At the PBE+D3(BJ) level, kesterite Cu2ZnSnSe4 [I-4] (+1.2% biaxial strain in the (001) plane) shows a strain energy of 1.371 meV per atom and an average in-plane stress (tensile positive) of 0.782 GPa.
At the PBEsol level, GaAl₂P₂As [Imm2, #44] (under +4.5% shear between [001] and [100]) shows a strain energy of 7.790 meV per atom and a shear stress σs of 2.622 GPa.
At the PBE level, Cu2MgSiSe4 [P-3m1] shows a ρ of 4.434 g/cc, a nearest-neighbor distance averaged over all atoms of 2.344 angstrom, a unit-cell edge length a of 3.811 angstrom, a lattice constant c of 14.75 angstrom and an average distance from the Se site to its first coordination shell of 2.451 angstrom. As measured, Cu2MgSiSe4 (orthorhombic, Pmn21) has a density of 4.676 g/cm³ (single crystal, calculated from X-ray cell).
At the PBEsol level, NaLiFe2P2 [P4mm] shows a calculated energy band gap of 0.0 eV.
According to LDA, ordered InSe₀.₅S₀.₅ [P-3m1, #164] has a minimum optical phonon frequency ω_min at the Γ point (imaginary modes negative) of 19.43 cm-1.
At the PBE+D3 level, RbAu₂Br₃ [Cmcm, #63] (remark: doubtful) shows a harmonic mean of the directional hole effective masses of 0.943 m_e.
At the PBEsol level, Sc₂InGa₃N₆ [P31m, #157] shows a calculated Eg (direct) of 2.018 eV.
According to PBEsol, MnFe₂Pd₃Ni₆ [Pm, #6] (+0.75% axial strain in the [001] direction) has a distance from palladium to the furthest atom in its first coordination sphere of 2.695 angstrom and an average lateral strain of -0.242 %.
At the MACE-MPA-0+D3(BJ) (machine-learned potential) level, ordered Hg₀.₈Cd₀.₂Te [Imm2, #44] shows a GH of 12.43 GPa, an E_Hill of 33.69 GPa, a Poisson's ratio (Hill) of 0.356, a longitudinal wave speed cL in a polycrystal of 2.756 km/s, an aggregate shear-wave velocity VS of 1.304 km/s and a ΘD (elastic) of 133.2 K. In experiments on Hg0.8Cd0.2Te (alloy, F-43m), the Young's modulus is 48.1 GPa (single crystal, (111) face, Bridgman-grown).
According to PBEsol, an atomically thin sheet of Na₂AlGaSe₂Te₂ has a nearest-neighbor distance averaged over all atoms of 2.615 angstrom, a thickness between the outermost atoms of 6.416 angstrom, a unit-cell edge length a of 3.858 angstrom, a lattice parameter b of 7.168 angstrom and a mean distance d_avg of the 4 nearest atoms from the Na site of 3.104 angstrom.
At the PBE level, ordered Hf₀.₃₇₅Ti₀.₆₂₅N [P4/mmm, #123] shows an enthalpy of formation of -1.7 eV atom⁻¹.
At the SCAN level, ordered Ge₀.₂₅Sn₀.₇₅O₂ [P312, #149] shows a CBM effective mass of 0.46 m_e.